DFT results

[phonons alone in r2SCAN, at 300 K] Ta5W5Mo2 (P4/mmm, #123): electron λ_mfp (300 K, r2SCAN) = 19.6 nm
[phonons alone in r2SCAN, at 300 K] La3HgO2 (Immm, #71): electron λ_mfp (300 K, r2SCAN) = 3.8 nm
[phonons alone in r2SCAN, at 300 K] Sc2Cd3In3 (Pmmm, #47): electron λ_mfp (300 K, r2SCAN) = 11.6 nm
[phonons alone in r2SCAN, at 300 K] Y3Cu6Sn5 (Immm, #71): electron λ_mfp (300 K, r2SCAN) = 9.8 nm